Calculations on a hafnium atom occupying a boron lattice site (HfB) in zinc-blende boron nitride (charge state +1, free-carrier scattering neglected, defect concentration 1 × 10²⁰ cm⁻³) with r²SCAN + T-matrix and Boltzmann transport (remark: this method missed its lab check on dopants that give free carriers; the defect's scattering is probably a little low) yield a thermal conductivity (lattice part, 200 K) of 259 W/(m·K), a thermal conductivity (lattice part, 400 K) of 249 W/(m·K) and a thermal conductivity (lattice part, 600 K) of 226 W/(m·K).
With r²SCAN (VASP), we obtain for Y on Ga's site at the extrinsic stacking fault on (111) in GaAs (gallium arsenide) (No. 216) (charge state 0, relative to its bulk site) (remark: not checked against measurements) a segregation energy E_seg (negative if favorable) in locally cubic stacking, 1.2 Å from the fault center on the anion-face side of -0.129 eV, a site energy at 2.0 Å from the fault center toward the cation face (hexagonal stacking) of -0.079 eV, a relative energy of the site in a hexagonally stacked layer 4.5 Å from the fault centre towards the anion-terminated face of -0.082 eV, a segregation energy in a cubic-stacked layer 5.3 Å from the fault centre towards the cation face of -0.126 eV and a segregation energy in a cubic-stacked layer 8.6 Å from the fault centre towards the cation face of -0.003 eV.
Calculations on aqueous [VOF4(OH)]²⁻ (octahedral, singlet) with ωB97M-V/SMD//B3LYP-D4 with no outer waters yield a minimum vanadium–fluorine Wiberg bond index of 0.27, a greatest Wiberg index W(V–F) of 0.55, a WBI(V–O_oxo) of 2.00 and a Wiberg bond order of the V–hydroxide bond of 0.85.
Calculations on C at the Mo(110)/β-Si3N4(0001) coincidence interface (Γ = 1/1.05 atoms/nm², 15:2 interface supercell, twisted by 19.5°, Si3N4 lattice strained 3.6% and 1.5%) with r²SCAN (remark: not checked against measurements; an idealized interface, with no sites tried inside the Si3N4; the fracture surfaces are metastable; includes a transfer of charge that parted faces wouldn't have) yield a ΔEFS of an interstitial solute, bulk Mo site to Si3N4 fracture surface (negative if bound) of 0.67 eV.